Calculations on Ca4Cu2SbAsBi2 (space group Cm) with PBEsol yield a lowest optical phonon frequency at Γ (imaginary shown as negative) of 38.16 cm⁻¹.
With PBEsol+DMFT, we obtain for Cr$_2$TiNbHf$_2$N$_6$ (space group C2) a largest screened d-shell local moment in the paramagnetic phase of 2.328 μB and a maximum equal-time d-shell moment of 2.752 μB.
Calculations on Rb$_2$AuAgTe$_2$ (space group C2/m) (in the unit cell of Rb$_2$AuAgSe$_2$) with PBEsol (remark: without LO-TO splitting) yield a maximum zone-center phonon frequency (no LO-TO splitting) of 239 cm⁻¹.
Calculations on Cs$_4$Br$_2$IClF$_4$ (space group Amm2) with HSE06 yield a mass per unit volume of 3.921 g/cc, a mean distance to the closest neighbouring atom of 2.617 Å, an a-axis lattice constant of 6.148 Å, a unit-cell edge length b of 6.132 Å, a length of lattice vector c of 20.89 Å and an average Cl nearest-neighbor distance of 2.211 Å.